First-principles data

Formula  Space group  Case  Theory  Remark  Electron affinity χ [eV]  experiment
gallium niobate (GaNbO4)  C2/m  (100) slab, thickness t = 17.9 Å  RPBE  -  4.18  -
2H-aluminum nitride  -  (10-10) slab, thickness t = 10.8 Å  DFT-r2SCAN  -  2.64  AlN (wurtzite, P63mc): electron affinity = 1.9 eV (298 K)
ordered Ga0.6Al0.4P  R3m  (11-20) slab, thickness t = 7.7 Å  PBE+D3  -  4.38  -
Ge4S3Se5  C2  (100) surface, 10.2 Å film  DFT-PBEsol  -  4.32  -
orthorhombic cesium lead tribromide  Pnma  (010) slab, thickness t = 9.1 Å  DFT-PBEsol  -  2.74  -
pyrite-type NiS2  Pa-3  (110) surface, 3.9 Å film  DFT-PBEsol  -  5.32  -
Pt3S2Se4  C2/m  2D sheet, 1L nanosheet  PBE+D3(BJ)  -  4.34  -
Li4SrCTe  R3m  (11-20) slab, thickness t = 10.6 Å  DFT-PBEsol  doubtful: the cells may differ in a second way, such as a distortion that only some of them made, so their differences needn't come from the stated change  2.59  -
ordered Sn0.25Si0.25Ge0.5  R3m  (11-20) slab, H-terminated 6.2 Å slab  DFT-PBE  -  3.38  -
theta-aluminum oxide  -  (100) slab, thickness t = 17.4 Å  DFT (LDA)  -  2.50  Al2O3 (phase not stated): electron affinity = 1 eV
AlGaO3  R3c  (11-20) slab, thickness t = 9.9 Å  HSE06@PBE  -  4.62  -
ordered Mg0.5Zn0.5Te  P3m1  (11-20) slab, thickness t = 6.6 Å  DFT-PBEsol  -  3.40  -
low cristobalite (silicon dioxide)  -  (001) slab, thickness t = 21.1 Å  DFT-r2SCAN  -  3.83  SiO2 (amorphous): electron affinity = 0.9 eV (298 K)
In2SeS  R3m  sheet, 4 layers  HSE06@PBE  doubtful  4.94  -
wurtzite cadmium sulphide  -  (10-10) slab, thickness t = 3.6 Å  revPBE+D3(BJ)  -  3.40  CdS (P63mc): electron affinity = 4.5 eV (approximate value)
AlTiN2  P3m1  (11-20) slab, thickness t = 6.3 Å  DFT (LDA)  -  3.35  -
Hf2PS2Cl  Pm  2D sheet, 1L nanosheet  rev-vdW-DF2  doubtful  5.30  -
CuLiS2  Pnnm  (100) slab, thickness t = 11.7 Å  DFT-PBEsol  -  5.25  -
MoSeTe  -  neutral Te vacancy defect in a sheet, supercell of 36 atoms  HSE06@PBE  doubtful  4.10  -
GaTe  -  sheet  DFT-PBEsol  -  3.54  -
Li4Cl3Br  R-3m  (11-20) surface, 9.3 Å film  r²SCAN+D3(BJ)  -  1.33  -
orthorhombic zinc monoarsenide  -  (001) slab, thickness t = 11.5 Å  rev-vdW-DF2  -  4.34  -
ZrSiO4  I41/amd  (110) surface, 4.6 Å film  HSE06@PBE  -  3.00  -
CsGaS2-mC16  C2/c  (001) surface, 8.3 Å film  PBE+D3(BJ)  -  2.65  -